## (110) BaPo surface (space group Fm-3m), 5.0 Å film
sX-LDA results
VBM depth below vacuum: 4.72 eV

## (010) La4N2SSe2 surface (space group C2/m), 8.0 Å film
hybrid DFT (HSE06) results
VBM depth below vacuum: 3.91 eV

## Na3H2I, slab model of the (100) surface, about 9 Å thick (on the ordered crystal's own axes), with K for the outermost Na
hybrid DFT (HSE06) results
VBM depth below vacuum: 4.60 eV

## (001) NaSO2 surface (space group P2/c), 5.8 Å film
DFT (r2SCAN) results
VBM depth below vacuum: 4.63 eV

## In2SiS3 (space group P-1), 2D sheet, 2 layers
HISS results
VBM depth below vacuum: 5.39 eV

## ordered Hg0.5Zn0.5S, slab model of the (110) surface, about 8 Å thick (on the ordered crystal's own axes), with Se for the outermost S
N12-SX results
VBM depth below vacuum: 6.08 eV

## (100) MgPbSe2 surface (space group C2/m), 4.0 Å film
WC results
VBM depth below vacuum: 4.90 eV

## VSnS4 (space group P21/c), (001) surface, 6.2 Å film
vdW-DF-cx results
VBM depth below vacuum: 4.92 eV

## SnGeS2Se2 (space group P21/m), sheet, 3 layers
rVV10 results
remark: doubtful
VBM depth below vacuum: 6.34 eV

## Sb4S2SeTe3 (space group Cm), 2D sheet, 1 layer
DFT (LDA) results
remark: doubtful
VBM depth below vacuum: 6.09 eV

## (11-20) In5NP3As surface (space group R3m), 6.1 Å film
DFT (r2SCAN) results
VBM depth below vacuum: 5.21 eV

## orthorhombic CsO4I (space group Pnma), (001) surface, 7.2 Å film
hybrid DFT (HSE06) results
VBM depth below vacuum: 8.62 eV